DFT results

Ca2Ag7 in Cmcm, neutral Ca vacancy, Ca-rich by DFT-r2SCAN -> formation energy before relaxation 2.33 eV, variation of the total magnetic moment 0.0 Bohr magnetons
Ga7BN8 in Cm, neutral Ga vacancy, site 4b at 0.34 0.24 0.17, Ga-rich by DFT-r2SCAN -> formation energy before relaxation 7.42 eV, variation of the total magnetic moment 1 Bohr magnetons